Simulation summary

Within HSE06+D3, Te4O4SeS3 (Cm) is found to have a ρ of 5.151 g/cm3, an average nearest-neighbor distance ⟨dNN⟩ of 2.099 Å, a length of lattice vector a of 8.928 Å, a b lattice parameter of 7.144 Å, a unit-cell parameter c of 8.372 Å and a conventional unit cell angle β of 115.2 degrees.

Within HSE, CuSr₂P₂O₈ (C2/m) (remark: not the ground state) is found to have a separation of the closest pair of atoms of 1.514 Å.